[r2SCAN meta-GGA] Ag6CuPt7 (space group Amm2): average distance between Pt and its 8 nearest neighbours = 2.758 Å
[GGA-PBEsol] Co7La2PtSi2 (space group C2/m): average distance between Pt and its 8 nearest neighbours = 2.628 Å, average distance between Co and its 8 nearest neighbours = 2.481 Å
[r2SCAN meta-GGA] Al5Co2NiPtRu (space group Amm2): average distance between Pt and its 8 nearest neighbours = 2.568 Å